SevenNet-0 (machine-learned potential) predicts that RuCoNiSi6 (space group I4mm) has a formation energy of -0.43 eV/atom.
optB88-vdW gives AgAl₅S₈ (space group F4̄3m) (remark: doubtful: it includes the strain energy of another functional's geometry) a formation energy of -1.19 eV/atom.
DFT-PBE predicts that Cr₆Co₆C (space group Fd3̄m) has a formation energy of 0.12 eV/atom.
DFT-PBEsol gives ordered Hf₀.₂₅Zr₀.₇₅N (space group P4/mmm) (remark: doubtful: it includes the strain energy of another functional's geometry) a formation energy of -1.96 eV/atom.
DFT-PBE gives Y4As2Se3 (space group P-6m2) a formation energy of -1.46 eV/atom.
SCAN gives WRuGeSi₃ (space group P4mm) (remark: doubtful: it includes the strain energy of another functional's geometry) a formation energy of -0.16 eV/atom.
WC predicts that Fe₄CoNi₂ (space group R3̄m) (remark: doubtful: it includes the strain energy of another functional's geometry) has a formation energy of 0.03 eV/atom.
PBE+U predicts that Ba2Y2Ni4O11 (space group Cmmm) has a formation energy of -2.21 eV/atom.
DFT-PBE gives ZnBi₂GeO₆ (space group R3) a formation energy of -1.29 eV/atom.
DFT (LDA) gives ordered MoS₀.₅Se₁.₅ (space group P3m1) (remark: doubtful: it includes the strain energy of another functional's geometry) a formation energy of -0.82 eV/atom.
DFT-PBE predicts that HfWO₅ (space group I4mm) has a formation energy of -2.57 eV/atom.
DFT (LDA) predicts that ScAlO3 (space group I4/mcm) has a formation energy of -3.71 eV/atom.